Calculated properties

crystal & space group & case & theory & result \\
\hline
antifluorite Mg$_2$C & - & -1.5% biaxial strain in the (001) plane & DFT-r2SCAN & V/N 12.9 Å³ per atom \\
NaAgS & Cmme & - & DFT (LDA) & bulk modulus 35 GPa \\
NaKAuAs & Ama2 & - & optB88-vdW & enthalpy of formation -0.53 eV atom⁻¹ \\
InSi$_2$ & R$\bar{3}$m & - & HSE12s & lowest zone-centre optic mode frequency (negative when imaginary) 31.73 cm-1 \\
Ta$_5$Cr & P4/mmm & - & DFT-r2SCAN & V/N 16.9 Å³ per atom \\
B3Al2As4Sb & R3m & - & AM05 & calculated E$_g$ 0.29 eV \\
ordered Ga$_{0.5}$In$_{0.5}$SbTe$_3$ & Imm2 & - & DFT-PBEsol & Debye temperature Θ$_D$ from the average sound velocity 147.5 K \\
AuLi$_3$ & Pm$\bar{3}$m & - & r2SCAN+SOC & DOS within ~0.2 eV of E$_F$ 0.318 states/eV per atom \\